DFT results

r²SCAN predicts that α-BeH2 (T = 300 K) has a cutoff frequency for 50% of the phonon heat transport of 137 cm-1 and a cutoff frequency for 90% of the phonon heat transport of 323 cm-1.
r2SCAN+U predicts that trigonal NiPtIrO6 (space group P-31c, No. 163) (T = 600 K) has a cutoff frequency for 50% of the phonon heat transport of 80 cm-1 and a cutoff frequency for 90% of the phonon heat transport of 165 cm-1.
r²SCAN gives infinite-layer CaCuO2 (T = 600 K) a cutoff frequency for 50% of the phonon heat transport of 140 cm-1 and a cutoff frequency for 90% of the phonon heat transport of 315 cm-1.
r2SCAN+rVV10 gives monoclinic ordered Ba0.25Sr0.25Ca0.5Se (space group P2/m, No. 10) (T = 600 K) a cutoff frequency for 50% of the phonon heat transport of 50 cm-1 and a cutoff frequency for 90% of the phonon heat transport of 110 cm-1.
r²SCAN gives Mg2GaSbO6 (space group R3) (at 600 K) a cutoff frequency for 50% of the phonon heat transport of 80 cm-1 and a cutoff frequency for 90% of the phonon heat transport of 168 cm-1.
r²SCAN gives rhombohedral Mg2Al3CrS8 (space group R-3m, No. 166) (T = 300 K) a cutoff frequency for 50% of the phonon heat transport of 69 cm-1 and a cutoff frequency for 90% of the phonon heat transport of 211 cm-1.
r2SCAN+U predicts that VAs2O7 (space group P21) (at 300 K) has a cutoff frequency for 50% of the phonon heat transport of 56 cm-1 and a cutoff frequency for 90% of the phonon heat transport of 233 cm-1.
r2SCAN+rVV10 gives monoclinic ordered Mg0.5Zn0.5Se (space group Cm, No. 8) (T = 300 K) a cutoff frequency for 50% of the phonon heat transport of 43 cm-1 and a cutoff frequency for 90% of the phonon heat transport of 93 cm-1.
r2SCAN+U gives Ti2V4O9 (space group P-3c1) (at 600 K) a cutoff frequency for 50% of the phonon heat transport of 89 cm-1 and a cutoff frequency for 90% of the phonon heat transport of 238 cm-1.
r²SCAN gives half-Heusler ZrPtSn (T = 600 K) a cutoff frequency for 50% of the phonon heat transport of 68 cm-1 and a cutoff frequency for 90% of the phonon heat transport of 146 cm-1.
r2SCAN+rVV10 predicts that monoclinic Ba2CaIn2P4 (space group C2/m, No. 12) (T = 300 K) has a cutoff frequency for 50% of the phonon heat transport of 42 cm-1 and a cutoff frequency for 90% of the phonon heat transport of 115 cm-1.
r2SCAN+U predicts that trigonal MnGeTeO6 (space group P-31c, No. 163) (T = 600 K) has a cutoff frequency for 50% of the phonon heat transport of 83 cm-1 and a cutoff frequency for 90% of the phonon heat transport of 254 cm-1.
r²SCAN gives tetragonal VPt8 (space group I4/mmm, No. 139) (T = 600 K) a cutoff frequency for 50% of the phonon heat transport of 61 cm-1 and a cutoff frequency for 90% of the phonon heat transport of 133 cm-1.
r2SCAN+rVV10 predicts that monoclinic MnSbSe2I (space group C2/m, No. 12) (T = 300 K) has a cutoff frequency for 50% of the phonon heat transport of 35 cm-1 and a cutoff frequency for 90% of the phonon heat transport of 99 cm-1.
r²SCAN gives monoclinic Mn2VSe4 (space group C2/m, No. 12) (T = 600 K) a cutoff frequency for 50% of the phonon heat transport of 52 cm-1 and a cutoff frequency for 90% of the phonon heat transport of 133 cm-1.
r²SCAN gives Ba3Te2O9 (space group R-3c) (at 300 K) a cutoff frequency for 50% of the phonon heat transport of 79 cm-1 and a cutoff frequency for 90% of the phonon heat transport of 354 cm-1.